Crystal	System	Theory	Remark	s contribution to the local spin moment in the PAW sphere [electrons]	on-site p spin magnetisation within the PAW radius [electrons]
amorphous InGaZnO4 of low density (5.24 g/cm³)	O atom (neighbours Ga at 1.85 Å (which has 3 O), Ga at 1.91 Å (4 O), In at 2.40 Å (5 O); 2.74 Å from the defect) at an O vacancy holding one H (charge 0; as H on metal; the missing O was bonded to 2 Ga and 1 Zn; nearest metals Ga at 1.7 Å, Ga at 1.8 Å, Zn at 3.1 Å, Zn at 3.4 Å and In at 3.8 Å)	DFT (r2SCAN)	a learned potential made the glass; this form is never the stable one in HSE06	0.006	0.066